First-principles data

With r2SCAN meta-GGA, we obtain for Rb2Na4Ag2S3O (Pm) an energy of formation of -1.01 eV per atom.
With PET-OMAD-S (machine-learned potential), we obtain for chalcopyrite MgSnP2 an energy of formation of -0.29 eV per atom.
Calculations on O5 Si1 Sr3 (I4/mcm) with DFT-LDA (remark: doubtful: it includes the strain energy of another functional's geometry) yield an energy of formation of -3.41 eV per atom.
With MACE-MPA-0 (machine-learned potential), we obtain for Ag1 Cu1 Se4 Y2 (Cm) an energy of formation of -1.21 eV per atom.
Calculations on LaYV2O8 (I-4m2) with DFT (PBEsol) yield an energy of formation of -3.10 eV per atom.
With optB86b-vdW, we obtain for Mg1 S2 Zn1 (Cm) (remark: doubtful: it includes the strain energy of another functional's geometry) an energy of formation of -1.23 eV per atom.
With BEEF-vdW, we obtain for TiTe2S (P21/m) an energy of formation of -0.64 eV per atom.
With SevenNet-l3i5 (machine-learned potential), we obtain for PtPd2NiGe2 (P-4m2) an energy of formation of -0.49 eV per atom.
Calculations on Mg2 O3 Zn1 (P4_2/mmc) with r2SCAN meta-GGA yield an energy of formation of -2.41 eV per atom.
Calculations on Mg2 Se3 Sr1 (Immm) with r2SCAN+D3(BJ) yield an energy of formation of -1.72 eV per atom.
Calculations on Hf5 S6 Ti1 (P-62m) with HSE06 hybrid DFT yield an energy of formation of -1.66 eV per atom.
With r2SCAN meta-GGA, we obtain for SnWS2Te2 (P3m1) (remark: doubtful: it includes the strain energy of another functional's geometry) an energy of formation of -0.19 eV per atom.